DFT results

| Compound | Symmetry | Case | Theory | Remark | Result |
|---|---|---|---|---|---|
| triclinic Fe$_{5}$(PO$_{4}$)$_{4}$ | P$\bar{1}$ | - | r2SCAN | - | density 3.62 g/cm³; E$_{compound}$ − E$_{competing}$ phases 1 meV per atom; cohesive energy 5.36 eV/atom |
| rhombohedral MgHfO$_{3}$ | R$\bar{3}$ | wavelength: 213, thickness: 1200, diameter: 40, bias: 3, gap: HSE06, bands: semilocal | a photodiode's simulation (drift-diffusion, with HSE06's gap and AMSET on r2SCAN's bands) | for evenly absorbed light, since the calculation absorbs none | bandwidth (BW) as a photodiode 2.21 GHz; saturation current density J$_{sat}$ 1283.1 A/cm² |
| orthorhombic HfIrGe | Pnma | - | r2SCAN | - | net spin moment 0.00 μ_B/atom |
| CdIn2SnAs4 | I-42m | - | r2SCAN+rVV10 | - | thermal-conductivity-weighted median phonon mean free path at room temperature from r2SCAN BTE calculations 309.6 nm; τ$_{4ph}$⁻¹/τ$_{tot}$⁻¹ for heat-carrying modes (r2SCAN-BTE, T = 300 K) 23.4 % |